Compound  Space group  Method  Result
SrC2O4·H2O  P-1  r²SCAN  ratio of bulk to shear moduli (K/G) 2.37; P-wave velocity VP 4.45 km/s; transverse acoustic velocity 2.31 km/s; average elastic wave velocity vm 2.59 km/s; Debye temperature θD 334 K; κL,min 0.95 W/mK
LaNiSiN  P4/nmm  r²SCAN  ΔEf -1.20 eV per atom
ZrTiAuIn  P4mm  r²SCAN  calculated band gap with SOC 0.00 eV
RuPd2Pt2  R-3m  r²SCAN  ΔEf 0.02 eV per atom
Y2AuIn  Amm2  r²SCAN  n(Y 4d) per atom summed over filled states 2.0; occupied Y 4d band centre relative to EF -1.97 eV; n(Au 5d) per atom summed over filled states 9.5; occupied Au 5d band centre relative to EF -4.90 eV; n(In 5s) per atom summed over filled states 1.2; occupied In 5s band centre relative to EF -5.81 eV
Y2Zr4Zn3N3  C2/c  r²SCAN  plasma frequency 2.32 eV; RMS Fermi velocity 3.09 ×10⁵ m/s; ρλ 30.9 ×10⁻¹⁶ Ω m²; plasma frequency along the direction where it is lowest 1.35 eV; largest intraband plasma frequency 2.69 eV; best-axis ρλ 24.1 ×10⁻¹⁶ Ω m²
La2W2C3  C2/m  r²SCAN  La 5d partial density of states at the Fermi level per eV per La atom 0.31; La 4f partial density of states at the Fermi level per eV per La atom 0.076; W 5d partial density of states at the Fermi level per eV per W atom 0.50; C 2p partial density of states at the Fermi level per eV per C atom 0.11
Pd12Au3Sn  P4/mmm  r²SCAN  mean atomic volume 15.6 Å³/atom
ZrWGe  Pnma  r²SCAN  n(Ge 4p) per atom summed over filled states 3.0; occupied Ge 4p band centre relative to EF -3.91 eV
TlIn3S5  C2/m  r²SCAN shifted to the HSE06 gap  calculated offset of the absorption onset above the band gap 0.26 eV; direct absorption onset at α = 10 μm⁻¹ 3.19 eV; linear absorption coefficient (direct transitions, 589 nm) 0.00 per μm; theoretical maximum power conversion efficiency of a 0.5 μm thick solar cell from direct absorption 6.9 %
CaRh3Sn2  P6mm  r²SCAN  ΔEf -0.60 eV per atom
sodium magnesium hydride  Pnma  r²SCAN  a-axis hole mass mh,a 1.1 m_0; hole effective mass along the c axis 1.2 m_0; hole effective mass along the b axis 1.9 m_0